{"formula": "a free-standing (101) film of 4 cation layers cut from anatase (I41/amd) TiO2", "case": "2×1 cell, with 1 NH3 taken up on each face per 39 Å² cell", "xc": "one-shot HSE06 on r2SCAN+rVV10 orbitals and geometries", "remark": "not checked against measurements; these methods wrongly put other TiO2 phases below rutile", "energy relative to the bulk rutile (P42/mnm) phase and free NH3 at 0 K [meV per cation]": -30.4, "energy of the crystal that it was cut from relative to the bulk rutile (P42/mnm) phase [meV per cation]": -90.5}